| formula | system | theory | remark | minimum Ir–Ir bond length [angstrom] | longest Ir-Ir bond distance [angstrom] | d(Ir–Ta_ads) [angstrom] |
|---|---|---|---|---|---|---|
| Ir(111)-(2×2)-O (θ = 1/4, fcc sites) | surface Ir atom (bonded to 9 Ir, and to Ta of the adsorbate; 1.2 Å below the adsorbate-free surface's top heavy atom) beside reacted TaCl5 (split into Cl4Ta (on Ir and O) and Cl (on Ir)), adsorption density 0.98 nm⁻² | r2SCAN+rVV10 | other products may be lower | 2.64 | 2.80 | 2.61 |